First-principles data

crystal  symmetry  case  functional  result
CsBe₂UCl₈  R3̄, #148  -  r2SCAN+U  cesium electric field gradient (Vzz) 4.98 ×10²¹ V/m²; ηQ(Cs) 0.00; magnitude of CQ(Cs) 0.413 MHz; maximum cesium nuclear quadrupole resonance (NQR) frequency 0.089 MHz; beryllium electric field gradient (Vzz) -0.37 ×10²¹ V/m²; ηQ(Be) 0.00
SrNi₂Sn  P6₃/mmc, #194  -  r2SCAN meta-GGA  N(EF) including spin-orbit coupling 0.58 per eV per atom
Rb₅CoO₂Se  P4/mmm, #123  -  r2SCAN+rVV10  rubidium 4p occupation number per atom 6.0; occupied Rb 4p band center relative to the valence band maximum -12.45 eV; cobalt 3d occupation number per atom 7.5; occupied Co 3d band center relative to the valence band maximum -1.80 eV; oxygen 2p occupation number per atom 5.2; occupied O 2p band center relative to the valence band maximum -3.51 eV
Hf₄CoP  P4/mcc, #124  -  r2SCAN meta-GGA  real relative permittivity (n² − k²) at 633 nm -0.36; imaginary part of the dielectric constant at a wavelength of 633 nm 17
Ti₅NbRh₆  Immm, #71  -  r2SCAN meta-GGA  niobium electric field gradient (Vzz) 4.86 ×10²¹ V/m²; ηQ(Nb) 0.64; magnitude of CQ(Nb) 37.6 MHz; maximum niobium nuclear quadrupole resonance (NQR) frequency 6.05 MHz
Cu₂AuSi  Pmmm, #47  -  r2SCAN meta-GGA  copper 3d occupation number per atom 9.7; occupied Cu 3d band centre relative to EF -3.30 eV; gold 5d occupation number per atom 9.7; occupied Au 5d band centre relative to EF -5.35 eV; silicon 3p occupation number per atom 3.1; occupied Si 3p band centre relative to EF -4.65 eV
K₂LiGaF₆  Fm3̄m, #225  -  r2SCAN meta-GGA  E_form -3.12 eV per atom
Ba₆SbAs₂P  P2₁/c, #14  121Sb Mössbauer spectrum  r2SCAN+rVV10  chemical isomer shift of antimony with respect to InSb 0.94 mm/s; quadrupole coupling eQV_zz at the Sb site -5.71 mm/s; antimony electric field gradient (Vzz) 13.0 ×10²¹ V/m²; ηQ(Sb) 0.60
Cs₃SbS₄  Pnma, #62  -  r2SCAN+rVV10  cesium 5p occupation number per atom 6.0; occupied Cs 5p band center relative to the valence band maximum -7.29 eV; antimony 5s occupation number per atom 1.3; occupied Sb 5s band center relative to the valence band maximum -10.08 eV; antimony 5p occupation number per atom 2.5; sulfur 3p occupation number per atom 4.9
BiSc(BO₃)₂  R3̄, #148  -  r2SCAN + SOC  energy separation of the spin-split valence bands 0.00 meV; coefficient α of the SOC-induced valence-band spin splitting 0.00 eV Å; conduction-band spin splitting Δc 0.00 meV; conduction-band spin-splitting constant α 0.00 eV Å
PrGdAg₂O₄  P3̄m1, #164  -  r2SCAN meta-GGA  average electron effective mass 0.64 m_0
PaHSeI  R3m, #160  -  r2SCAN+rVV10  E_form -1.17 eV per atom
Ba2RhAu3Sn4  P-4m2  -  r2SCAN meta-GGA  first-neighbor distance r(Au–Sn) 2.71 Å; first-neighbor distance r(Rh–Sn) 2.71 Å; first-neighbor distance r(Ba–Rh) 3.62 Å
tetragonal BaNi₂As₂  I4/mmm, #139  -  r2SCAN meta-GGA  barium 5p occupation number per atom 6.0; occupied Ba 5p band centre relative to EF -13.87 eV; nickel 3d occupation number per atom 8.9; occupied Ni 3d band centre relative to EF -2.14 eV; arsenic 4s occupation number per atom 1.7; occupied As 4s band centre relative to EF -11.54 eV
C₂₀H₁₄N₆PdS₄  P1̄, #2  -  r2SCAN+rVV10  palladium 4d occupation number per atom 9.0; occupied Pd 4d band center relative to the valence band maximum -2.97 eV; carbon 2p occupation number per atom 2.5; occupied C 2p band center relative to the valence band maximum -6.38 eV; nitrogen 2p occupation number per atom 3.2; occupied N 2p band center relative to the valence band maximum -5.13 eV
Ti₂Co₂Ga  Immm, #71  -  r2SCAN meta-GGA  unscreened plasma energy of the conduction electrons 3.45 eV; lowest unscreened intraband plasma energy over electric-field directions 2.68 eV; energy of the lowest-lying plasmon 15.62 eV; opaque-surface solar absorptance α_sol 43 %; visible transmittance T_vis at a film thickness of 10 nm 15 %; hyperbolic window width 0.00 eV
WF₅  C2/c, #15  -  r2SCAN+U+rVV10 shifted to the HSE06 gap  RI (long-wavelength limit) 1.70; electronic contribution to the dielectric constant 2.89; refractive index at 589 nm 1.73; zero-frequency electronic birefringence Δn(0) 0.112; birefringence at 589 nm 0.139; absorption threshold for vertical transitions at α = 1 μm⁻¹ 2.65 eV
BaIrF6  R-3  -  r2SCAN meta-GGA  average Ba Bader charge 1.79 e; average Ir Bader charge 2.15 e; average F Bader charge -0.66 e
LiCdCoF6  C2/c  -  r2SCAN+U  net spin moment 0.00 Bohr magnetons per atom
Ba₂Cu₃Al₅  Ibam, #72  -  r2SCAN meta-GGA  dip position in the reflection spectrum 400 nm; dip reflectance 48 %
IrZnSn₄  C2/m, #12  -  r2SCAN meta-GGA  interband ε2 averaged over 800–2500 nm 40
MgAu6  P4/mmm  -  r2SCAN meta-GGA  reflectance at 450 nm 51 %; reflectance at 550 nm 67 %; reflectance at 633 nm 77 %; reflectance at 650 nm 78 %
Tl2SeBr6  I4/m  -  r2SCAN+rVV10  thallium electric field gradient (Vzz) -3.03 ×10²¹ V/m²; ηQ(Tl) 0.00; selenium electric field gradient (Vzz) 0.87 ×10²¹ V/m²; ηQ(Se) 0.00
VFe₂Zn  P4/mmm, #123  -  r2SCAN meta-GGA  first-neighbor distance r(V–Fe) 2.51 Å; first-neighbor distance r(Fe–Zn) 2.56 Å
KPuO(AsO₄)  C2/c, #15  -  r2SCAN+U  onset of opposite-spin states below the top of the valence band 1.27 eV; width of the fully spin-polarized energy window above the CBM 1.47 eV
C₁₂H₇CuN₆O₂  P2₁, #4  -  r2SCAN+rVV10  average Cu Bader charge 0.94 e; average C Bader charge 0.70 e; average O Bader charge -1.21 e; average N Bader charge -1.35 e; average H Bader charge 0.17 e
Au₆SnBi  Pmm2, #25  -  r2SCAN meta-GGA  reflectance at 450 nm 66 %; reflectance at 550 nm 67 %; reflectance at 633 nm 68 %; reflectance at 650 nm 69 %
Ho₂Co₁₂P₇  P6̄, #174  -  r2SCAN meta-GGA  total moment (4f moments not included) 6.91 μB per formula unit; μ₀M (excl. 4f moments) 0.33 T; degree of spin polarisation at the Fermi energy in per cent (4f moments omitted) 19
BaPdAuGe2  P4/nmm  -  r2SCAN meta-GGA  real relative permittivity (n² − k²) at 633 nm -7.6; imaginary part of the dielectric constant at a wavelength of 633 nm 14
K₃Mn₂Br₂F₅  I4/mmm, #139  -  r2SCAN+U  ab-plane effective electron mass 0.50 m_0; electron effective mass along c 0.43 m_0
Ni₆InSi  P4/mmm, #123  -  r2SCAN meta-GGA  average Ni Bader charge -0.17 e; average In Bader charge 0.55 e; average Si Bader charge 0.46 e
Ba₃Pd₃Ge  Cmcm, #63  -  r2SCAN meta-GGA  average volume of barium atoms by Bader partitioning 28.4 Å3; average volume of palladium atoms by Bader partitioning 26.9 Å3; average volume of germanium atoms by Bader partitioning 26.8 Å3